DFT results

Task: estimate the r²SCAN result for the Nb_{Hf}–Zr_{Hf} center in baddeleyite-type HfO2 (charge +1, atom: Zr with 7 O at 2.04 to 2.25 Å, part of the defect).
Answer: Zr Bader charge q (ground state) 2.67 e

Task: estimate the r²SCAN result for V_O–N complex near the a-SiO2/a-InGaZnO4 interface, model 2 (1.3 Å into the a-InGaZnO4 from interface 2) (remark: one site in one model; a lower structure may be missing; includes a wider rearrangement of the stack; an unsure charge correction; not checked against measurements).
Answer: energy required to remove the N atom to a free atom, with the Fermi level at the VBM of amorphous InGaZnO4 4.81 eV and binding energy of N relative to a free N atom (positive if bound), Fermi level at midgap of amorphous InGaZnO4 2.54 eV

Task: estimate the PBEsol result for the band of the N-H stretch of hydrogen-bonded NH2 bonded to Hf and Si (the lower in wavenumber of 2 such; one mode per cell) at the reacting site before the step N-HfCl2(NH2)* + NH3 → N-HfCl(NH2)2* + HCl (earlier: HfCl4 binds at N-H and loses Cl as HCl, then NH3 replaces the grafted group's Cl with NH2, releasing HCl) on β-Si3N4(0001) surface terminated with 6.0 NH2 and 6.0 NH per nm² (A_cell = 1.5 nm²) (remark: not checked against measurements).
Answer: infrared intensity per cell for polarization perpendicular to the surface 17 km/mol

Task: estimate the HSE06 on r²SCAN+rVV10 geometries result for zinc blende GaN co-doped with 12.5% Li and 25% Hf on the cation sites (relaxed lattice parameters and positions (zero stress), one Ga30Hf12Li6N48 SQS, no configurational averaging) (remark: this method missed its lab check).
Answer: calculated band gap (counting any defect levels) 1.94 eV